DFT results

near-interface O interstitial at Al₂O₃ on Al₀.₂₅Ga₀.₇₅N(0001), 0.9 Å into the amorphous Al2O3 from interface 1, the Ga face, (0001), of Al0.25Ga0.75N against Al2O3, bonded to 3 Al at charge +1, bonded to 3 Al at charge -2 / HSE06 (remark: one site in one model; a metastable level; this method missed its lab check) / transition level above valence band of Al0.25Ga0.75N (-1/-2) 1.47 eV / transition level below conduction band of Al0.25Ga0.75N (-1/-2) 2.24 eV / transition level above valence band of amorphous Al2O3 (-1/-2) 1.77 eV / transition level below conduction band of amorphous Al2O3 (-1/-2) 3.67 eV
Se at the site of a nitrogen dangling bond with two Si neighbours and one Ga neighbour, near a Si₃N₄–polar Al₀.₂₅Ga₀.₇₅N interface, 1.4 Å into amorphous Si₃N₄ from interface 1 (metal-polar Al₀.₂₅Ga₀.₇₅N(0001)/Si₃N₄) / r2SCAN (remark: one site in one model; one charge is only metastable; the glass itself may hold the carrier; the carrier is trapped on other atoms nearby; the same calculation in HSE06 missed its lab check) / transition level above valence band of Al0.25Ga0.75N (+1/0) 0.37 eV
Ga-on-Si substitution near the SiO₂/polar Al₀.₂₅Ga₀.₇₅N interfaces, a-SiO₂, 1.8 Å from interface 1 on metal-polar Al₀.₂₅Ga₀.₇₅N(0001), site with 4 O neighbours / HSE06 (remark: one site in one model; this method missed its lab check) / transition level above valence band of Al0.25Ga0.75N (0/-1) 0.99 eV / transition level below conduction band of Al0.25Ga0.75N (0/-1) 2.73 eV / transition level above valence band of amorphous SiO2 (0/-1) 1.99 eV / transition level below conduction band of amorphous SiO2 (0/-1) 5.48 eV